Computed values

formula; system; functional; remark; initial-state O 1s binding-energy shift (relative to its element's mean in the defect-free film) [eV]; initial-state O 1s binding-energy shift (relative to the same atom without the defect) [eV]
amorphous In-Ga oxide (In:Ga = 2:1); "O atom (bonded to 2 In and 1 Ga; 3.43 Å from the defect) at an O vacancy (charge +2; the missing O was bonded to 3 Ga; nearest metals Ga at 2.2 Å, Ga at 2.5 Å, Ga at 2.6 Å, Ga at 2.8 Å and Ga at 3.1 Å)"; DFT (r2SCAN); "not checked against measurements; a learned potential made the glass; the structure isn't a minimum in HSE06; without the cell's charged background, about 0.2 eV higher per unit of positive charge; with the core hole its sign may differ"; -0.08; 0.17
amorphous In-Ga-O with In:Ga = 1:5; "O atom (bonded to 1 In and 2 Ga; 2.90 Å from the defect) at an O vacancy holding two H (charge +2; as one H on metal and a hydroxyl; the missing O was bonded to 1 In and 2 Ga; nearest metals Ga at 1.8 Å, Ga at 1.9 Å, In at 2.5 Å, Ga at 3.2 Å and Ga at 3.6 Å)"; DFT (r2SCAN); "not checked against measurements; a learned potential made the glass; without the cell's charged background, about 0.2 eV higher per unit of positive charge; with the core hole its sign may differ"; -0.05; 0.28